{"formula": "ion-pair production in the gas phase (e + NbOF3 → NbOF2⁺ + F⁻ + e)", "xc": "ωB97M-V//ωB97X-D3(BJ)", "remark": "not checked against measurements", "thermochemical threshold Eth(0 K) [eV]": 11.68}
{"formula": "the gas-phase dissociative electron attachment e⁻ + MoCl2(CO) → MoCl2⁻ + CO", "xc": "ωB97M-V//ωB97X-D3(BJ)", "remark": "not checked against measurements; a ground state's spin is unsure", "thermochemical threshold Eth(0 K) [eV]": -1.38}
{"formula": "gas-phase ion-pair formation e⁻ + CF3COF → CF3⁺ + FCO⁻ (much stretched) + e⁻", "case": "parent molecule: trifluoroacetyl fluoride", "xc": "B2GP-PLYP-D3(BJ)//ωB97X-D3(BJ)", "remark": "not checked against measurements", "thermochemical threshold Eth(0 K) [eV]": 10.48}
{"formula": "gas-phase dissociative electron attachment e⁻ + InHMeCl → InMeCl + H⁻", "xc": "ωB97M-V//ωB97X-D3(BJ)", "remark": "not checked against measurements", "thermochemical threshold Eth(0 K) [eV]": 2.17}
{"formula": "gas-phase negative ion formation via e⁻ + ScCl2Br → ScClBr⁻ + Cl", "xc": "r2SCAN-D4//ωB97X-D3(BJ)", "remark": "not checked against measurements", "thermochemical threshold Eth(0 K) [eV]": 3.77}
{"formula": "gas-phase dissociative ionization e⁻ + C5F12 → n-C4F9⁺ + CF3 + 2 e⁻", "case": "parent molecule: perfluoropentane", "xc": "B2GP-PLYP-D3(BJ)//ωB97X-D3(BJ)", "remark": "this method's mean absolute error is over its lab check's limit", "thermochemical threshold Eth(0 K) [eV]": 12.74}
{"formula": "gas-phase negative ion formation via e⁻ + BrF2 → BrF + F⁻", "xc": "PBE0-D3(BJ)//ωB97X-D3(BJ)", "remark": "not checked against measurements", "thermochemical threshold Eth(0 K) [eV]": -1.79}
{"formula": "gas-phase dissociative electron attachment e⁻ + Ni(NMe2)2 → Ni(NMe2)⁻ + NMe2", "xc": "r2SCAN-D4//ωB97X-D3(BJ)", "remark": "not checked against measurements; a ground state's spin is unsure", "thermochemical threshold Eth(0 K) [eV]": 2.08}
{"formula": "electron-attachment-induced OH loss from gas-phase CoF(OH) giving CoF⁻", "xc": "B2GP-PLYP-D3(BJ)//ωB97X-D3(BJ)", "remark": "not checked against measurements; an electronic state is unsure", "thermochemical threshold Eth(0 K) [eV]": 2.83}
{"formula": "the gas-phase dissociative ionization e⁻ + FeF(CO) → FeF⁺ + CO + 2 e⁻", "xc": "ωB97M-V//ωB97X-D3(BJ)", "remark": "not checked against measurements", "thermochemical threshold Eth(0 K) [eV]": 9.29}
{"formula": "gas-phase dissociative electron attachment e⁻ + Fe(C4H6) → Fe⁻ + 1,3-C4H6", "case": "ligand: butadiene", "xc": "CCSD(T)//ωB97X-D3(BJ)", "remark": "not checked against measurements", "thermochemical threshold Eth(0 K) [eV]": 1.00}
{"formula": "the gas-phase dissociative ionization e⁻ + TaCl5(PMe3) → TaCl4(PMe3)⁺ + Cl + 2 e⁻", "xc": "B2GP-PLYP-D3(BJ)//ωB97X-D3(BJ)", "remark": "not checked against measurements", "thermochemical threshold Eth(0 K) [eV]": 10.14}
{"formula": "Mn(CO)5⁺ + Cl + 2e⁻ channel in electron ionization of gaseous MnCl(CO)5", "xc": "r2SCAN-D4//ωB97X-D3(BJ)", "remark": "not checked against measurements", "thermochemical threshold Eth(0 K) [eV]": 10.96}
{"formula": "the gas-phase dissociative electron attachment e⁻ + MgCp → Mg + Cp⁻", "xc": "B2GP-PLYP-D3(BJ)//ωB97X-D3(BJ)", "remark": "not checked against measurements", "thermochemical threshold Eth(0 K) [eV]": 0.16}
{"formula": "gas-phase ion-pair formation e⁻ + AlCl3(NHMe2) → AlCl2(NHMe2)⁺ + Cl⁻ + e⁻", "xc": "ωB97M-V//ωB97X-D3(BJ)", "remark": "not checked against measurements", "thermochemical threshold Eth(0 K) [eV]": 7.65}
{"formula": "gas-phase dissociative electron attachment e⁻ + SeH(NMe2) → SeH⁻ + NMe2", "xc": "CCSD(T)//ωB97X-D3(BJ)", "remark": "not checked against measurements", "thermochemical threshold Eth(0 K) [eV]": -0.07}
{"formula": "gas-phase negative ion formation via e⁻ + HfCl(NH2)2 → Hf(NH2)2 + Cl⁻", "xc": "PBE0-D3(BJ)//ωB97X-D3(BJ)", "remark": "not checked against measurements; the spin-orbit correction may lower a closed shell slightly too much", "thermochemical threshold Eth(0 K) [eV]": 1.81}
{"formula": "the gas-phase dissociative electron attachment e⁻ + SnH(OMe)2 → Sn(OMe)2 + H⁻", "xc": "ωB97M-V//ωB97X-D3(BJ)", "remark": "not checked against measurements", "thermochemical threshold Eth(0 K) [eV]": 0.15}
{"formula": "gas-phase dissociative electron attachment e⁻ + B(tBu)Cl2 → B(tBu)Cl + Cl⁻", "xc": "B2GP-PLYP-D3(BJ)//ωB97X-D3(BJ)", "remark": "not checked against measurements", "thermochemical threshold Eth(0 K) [eV]": 1.64}
{"formula": "gas-phase dissociative ionization e⁻ + SiH2Me → SiHMe⁺ + H + 2 e⁻", "xc": "B2GP-PLYP-D3(BJ)//ωB97X-D3(BJ)", "remark": "not checked against measurements", "thermochemical threshold Eth(0 K) [eV]": 11.07}
{"formula": "O⁺ fragment ion production via e⁻ + PO2Br → POBr + O⁺ + 2e⁻ in the gas phase", "xc": "B2GP-PLYP-D3(BJ)//ωB97X-D3(BJ)", "remark": "not checked against measurements", "thermochemical threshold Eth(0 K) [eV]": 18.49}
{"formula": "gas-phase negative ion formation via e⁻ + Al(SiH3)Cl2 → Al(SiH3)Cl⁻ + Cl", "xc": "CCSD(T)//ωB97X-D3(BJ)", "remark": "not checked against measurements", "thermochemical threshold Eth(0 K) [eV]": 3.09}
{"formula": "gas-phase dissociative ionization e⁻ + BMe2(NMe2) → BMe(NMe2)⁺ + CH3 + 2 e⁻", "xc": "B2GP-PLYP-D3(BJ)//ωB97X-D3(BJ)", "remark": "not checked against measurements", "thermochemical threshold Eth(0 K) [eV]": 9.84}
{"formula": "gas-phase dissociative ionization e⁻ + AuMe2(PMe3) → AuMe2 + PMe3⁺ + 2 e⁻", "xc": "B2GP-PLYP-D3(BJ)//ωB97X-D3(BJ)", "remark": "not checked against measurements", "thermochemical threshold Eth(0 K) [eV]": 8.90}
{"formula": "ion-pair production in the gas phase (e + Si(GeH3)F3 → Si(GeH3)F2⁺ + F⁻ + e)", "xc": "CCSD(T)//ωB97X-D3(BJ)", "remark": "not checked against measurements", "thermochemical threshold Eth(0 K) [eV]": 10.95}
{"formula": "gas-phase dissociative ionization e⁻ + Rh(hfac)(cod) → Rh(hfac) + cod⁺ + 2 e⁻", "case": "cod: 1,5-cyclooctadiene, hfac: hexafluoroacetylacetonato", "xc": "B2GP-PLYP-D3(BJ)//ωB97X-D3(BJ)", "remark": "not checked against measurements; a ground state's spin is unsure", "thermochemical threshold Eth(0 K) [eV]": 12.74}
{"formula": "Cl⁺ fragment ion production via e⁻ + SnOCl → SnO + Cl⁺ + 2e⁻ in the gas phase", "xc": "PBE0-D3(BJ)//ωB97X-D3(BJ)", "remark": "not checked against measurements", "thermochemical threshold Eth(0 K) [eV]": 15.07}
{"formula": "gas-phase ion-pair process e⁻ + GeCl(NH2)3 → GeCl(NH2)2⁺ + NH2⁻ + e⁻", "xc": "PBE0-D3(BJ)//ωB97X-D3(BJ)", "remark": "not checked against measurements", "thermochemical threshold Eth(0 K) [eV]": 9.89}
{"formula": "gas-phase ion-pair formation e⁻ + Co(allyl)(CO)2 → Co(CO)2⁺ + allyl⁻ + e⁻", "xc": "r2SCAN-D4//ωB97X-D3(BJ)", "remark": "not checked against measurements", "thermochemical threshold Eth(0 K) [eV]": 9.79}
{"formula": "the gas-phase ion-pair formation e⁻ + YI2 → YI⁺ + I⁻ + e⁻", "xc": "CCSD(T)//ωB97X-D3(BJ)", "remark": "not checked against measurements", "thermochemical threshold Eth(0 K) [eV]": 7.01}
{"formula": "gas-phase dissociative electron attachment e⁻ + SiMe3(NHtBu) → SiMe2(NHtBu)⁻ + CH3", "xc": "r2SCAN-D4//ωB97X-D3(BJ)", "remark": "not checked against measurements", "thermochemical threshold Eth(0 K) [eV]": 2.85}
{"formula": "F⁻ + C2HF⁺ ion-pair channel of gas-phase CHF=CF under electron impact", "case": "parent molecule: 1,2-difluorovinyl radical", "xc": "CCSD(T)//ωB97X-D3(BJ)", "remark": "not checked against measurements", "thermochemical threshold Eth(0 K) [eV]": 10.15}